a Si DB (SiO2≡Si•) near the SiO₂/strained Si₀.₇₅Ge₀.₂₅(110) interface (Si₀.₇₅Ge₀.₂₅ lattice-matched to Si) (1.4 Å into the amorphous SiO2 from interface 1, total charge 0, reaction: Si-H + H2O → Si-OH + H2) was studied in r2SCAN + transition-state theory with a kT/h prefactor (remark: one path at one site in one model; the products have a lower arrangement; not checked against measurements), where its log10 kr (s⁻¹, ZPE-corrected, T = 125 °C) equals -8.8 and its log10 kr (s⁻¹, ZPE-corrected, T = 400 °C) equals 0.3.
Within HSE06 + transition-state theory with a kT/h prefactor, O vacancy near the amorphous HfO₂/amorphous In₂O₃ interface (5.4 Å into the amorphous HfO2 from interface 1, total charge +1, reaction: H in the O vacancy → the vacancy + H on a nearby anion) (remark: one path at one site in one model; an end point may not be fully relaxed; the products have a lower arrangement; not checked against measurements) is found to have a log10 kr (s⁻¹, ZPE-corrected, T = 125 °C) of 9.5 and a log10 kr (s⁻¹, ZPE-corrected, T = 400 °C) of 11.1.
Within HISS + transition-state theory with a kT/h prefactor, a regular O atom near the interface of amorphous Al2O3 on amorphous InGaZnO4 (3.2 Å into the amorphous Al2O3 from interface 1, total charge +1, reaction: O-H → H on another O, sought towards the channel's middle) (remark: one path at one site in one model; the products have a lower arrangement; not checked against measurements) is found to have a log10 kr (s⁻¹, ZPE-corrected, T = 125 °C) of 5.4 and a log10 kr (s⁻¹, ZPE-corrected, T = 400 °C) of 8.7.
Within r2SCAN+rVV10 + transition-state theory with a kT/h prefactor, an O vacancy near the interface of HfO₂ on SiO₂ on Si(001) (2.6 Å into the amorphous SiO2 from interface 1, the upper (001) face of Si against SiO2, total charge 0, reaction: among the atoms of Si-Si + HF, a step that breaks F-H and forms Hf-O, O-Hf, Si-H and Si-F) (remark: one path at one site in one model; a more direct path may be much lower; not checked against measurements) is found to have a log10 kr (s⁻¹, ZPE-corrected, T = 125 °C) of -41.2 and a log10 kr (s⁻¹, ZPE-corrected, T = 400 °C) of -18.9.
Within r2SCAN+rVV10 + transition-state theory with a kT/h prefactor, an O vacancy near the interface of amorphous SiO2 on amorphous InGaZnO4 (model 2) (1.3 Å into the amorphous InGaZnO4 from interface 2, total charge 0, reaction: the O vacancy + H2 → 2 H on its cations) (remark: one path at one site in one model; an end point may not be fully relaxed; more than one step, with one saddle converged; not checked against measurements) is found to have a log10 kr (s⁻¹, ZPE-corrected, T = 125 °C) of -3.7 and a log10 kr (s⁻¹, ZPE-corrected, T = 400 °C) of 3.3.
threefold-coordinated Si atom bonded to two N and one O, close to the Si₄O₅N₂/Si(001) interface (4.1 Å into the amorphous Si4O5N2 from interface 1, total charge 0, reaction: Si-F + H2O → Si-OH + HF) was studied in r2SCAN+rVV10 + transition-state theory with a kT/h prefactor (remark: one path at one site in one model; an end point may not be fully relaxed; the path dips below its end; the products have a lower arrangement; not checked against measurements), where its log10 kr (s⁻¹, ZPE-corrected, T = 125 °C) equals 3.4 and its log10 kr (s⁻¹, ZPE-corrected, T = 400 °C) equals 7.5.
an O vacancy near the interface of amorphous Al₂O₃ on bixbyite In₂O₃(001) (1.2 Å into the amorphous Al2O3 from interface 1, total charge +2, reaction: H in the O vacancy + H on a nearby anion → the vacancy + H2) was studied in r2SCAN + transition-state theory with a kT/h prefactor (remark: one path at one site in one model; not checked against measurements), where its log10 kr (s⁻¹, ZPE-corrected, T = 125 °C) equals 8.5 and its log10 kr (s⁻¹, ZPE-corrected, T = 400 °C) equals 10.5.
Within r2SCAN + transition-state theory with a kT/h prefactor, a regular Si-O bond near the interface of SiO2 on Si(001) (0.7 Å into the amorphous SiO2 from interface 1, total charge 0, reaction: among the atoms of Si-O + H2O, a step that breaks O-H and forms Si-O and O-H) (remark: one path at one site in one model; a more direct path may be much lower; not checked against measurements) is found to have a log10 kr (s⁻¹, ZPE-corrected, T = 125 °C) of 9.9 and a log10 kr (s⁻¹, ZPE-corrected, T = 400 °C) of 11.4.
O vacancy near the amorphous HfO₂/amorphous In₃GaZn₂O₈ interface (1.2 Å into the amorphous HfO2 from interface 2, total charge +2, reaction: H in the O vacancy + H on a nearby anion → the vacancy + H2) was studied in HSE06 + transition-state theory with a kT/h prefactor (remark: one path at one site in one model; an end point may not be fully relaxed; may include a change elsewhere in the stack; not checked against measurements), where its log10 kr (s⁻¹, ZPE-corrected, T = 125 °C) equals 8.8 and its log10 kr (s⁻¹, ZPE-corrected, T = 400 °C) equals 10.7.
a threefold-coordinated Si with two C and one N neighbours and an unpaired dangling bond, near the nitrided SiO2/4H-SiC(11-20) interface (0.6 Å into the 4H-SiC from interface 2, total charge 0, reaction: Si• + H2O → Si-OH + H) was studied in r2SCAN+rVV10 + transition-state theory with a kT/h prefactor (remark: one path at one site in one model; the bonds that change differ from those named; an end point may not be fully relaxed; not checked against measurements), where its log10 kr (s⁻¹, ZPE-corrected, T = 125 °C) equals 2.2 and its log10 kr (s⁻¹, ZPE-corrected, T = 400 °C) equals 6.8.
a regular O atom near the interface of amorphous HfO2 on amorphous InGaZn4O7 (3.1 Å into the amorphous HfO2 from interface 2, total charge +1, reaction: O-H → H on another O, sought towards the channel's middle) was studied in HISS + transition-state theory with a kT/h prefactor (remark: one path at one site in one model; the products have a lower arrangement; not checked against measurements), where its log10 kr (s⁻¹, ZPE-corrected, T = 125 °C) equals 11.0 and its log10 kr (s⁻¹, ZPE-corrected, T = 400 °C) equals 12.0.
a regular O atom near the interface of amorphous HfO2 on amorphous InGaZnO4 (3.1 Å into the amorphous HfO2 from interface 1, total charge +1, reaction: O-H → H on another O, sought towards the channel's middle) was studied in r2SCAN + transition-state theory with a kT/h prefactor (remark: one path at one site in one model; not checked against measurements), where its log10 kr (s⁻¹, ZPE-corrected, T = 125 °C) equals 7.1 and its log10 kr (s⁻¹, ZPE-corrected, T = 400 °C) equals 9.7.